formula & system & functional & remark & ¹⁷O HFC principal value A$_{ii}$ (lowest in magnitude) [MHz] & intermediate-magnitude principal value of the ¹⁷O hyperfine tensor [MHz] & ¹⁷O A-tensor eigenvalue of largest magnitude [MHz] & core-polarization contribution to the ¹⁷O isotropic hyperfine coupling constant [MHz] \\
\hline
monoclinic HfO$_{2}$ & Rh at an interstitial site (Rh$_{\mathrm{i}}$), charge 0, spin 1/2, about C1 symmetry, nucleus: O with 3 Hf at 2.07 to 2.15 Å and 1 Rh at 2.30 Å, 2.3 Å from the atom with the most spin & HSE06 & this charge is never the stable one & -32.1 & -32.3 & -66.2 & 8.82 \\